crystal; space group; method; remark; excess enthalpy over a mechanical mixture of I-42m BeCu2Cl4 and I-42m BeAg2Cl4 [meV per atom]
BeCuAgCl4; I-4; DFT-HSE06; doubtful: it includes the strain energy of another functional's geometry; 1.176